{"compound": "HCHO* → CH2* + O* on Rh(111) at a MeCp precoverage of 1.9 nm⁻²", "system": "1.57 nm² cell", "method": "r2SCAN+rVV10//rev-vdW-DF2", "remark": "not checked against measurements; the slab's lower magnetic state isn't used", "reaction energy (each species adsorbed separately) [eV]": -0.33}
{"compound": "the reaction CH3NH* → CH2NH* + H* on Al-terminated D023-ZrAl3(110)", "method": "rev-vdW-DF2", "remark": "not checked against measurements", "reaction energy (each species adsorbed separately) [eV]": 0.93}
{"compound": "the reaction CH3CH2CH2* → CH3CHCH2* + H* on Ir(100)", "method": "optB88-vdW//rev-vdW-DF2", "remark": "not checked against measurements", "reaction energy (each species adsorbed separately) [eV]": -0.59}
{"compound": "*CHNH2 → *CHNH + *H on Ni2Al3(10-11) (Al-terminated)", "method": "RPBE//rev-vdW-DF2", "remark": "not checked against measurements", "reaction energy (each species adsorbed separately) [eV]": -0.59}
{"compound": "carbon-bridged OSG (SiCOH) with bridging CH2:O = 1:3 (model Si32C16O48H32)", "system": "reaction Si-C + CH3OH → Si-OCH3 + H-C of one molecule with one Si-C bond, at one 1.85 Å bond picked as typical, with the attacked Si bonded to 2 O and 2 C, and the leaving C to 2 H and 2 Si at angles of 109°, 109° and 110° to the bond", "method": "PBE0-D3(BJ) on r2SCAN+rVV10 geometries", "remark": "the same calculation in r2SCAN+rVV10 missed its lab check on reaction energies; the glass is a bond-switching model", "reaction energy (from the free gas and the empty glass, negative if favourable) [eV]": 0.21}
{"compound": "the reaction HCHO* → CH2* + O* on Ru(0001) precovered with 9.8 CO per nm²", "system": "1.02 nm² cell", "method": "r2SCAN+rVV10//rev-vdW-DF2", "remark": "not checked against measurements", "reaction energy (each species adsorbed separately) [eV]": -0.83}
{"compound": "reaction Ti(C6H6)* → Ti* + C6H6* on Si/Ti-terminated C54-TiSi2(131) (axes a < b < c)", "method": "r2SCAN+rVV10//rev-vdW-DF2", "remark": "this method puts whole depositions too far uphill", "reaction energy (each species adsorbed separately) [eV]": 1.03}
{"compound": "CH3CHCHC* → CH2CHCHC* + H* on the Mo/Si-terminated (110) surface of tetragonal MoSi2", "method": "rev-vdW-DF2", "remark": "not checked against measurements", "reaction energy (each species adsorbed separately) [eV]": 0.39}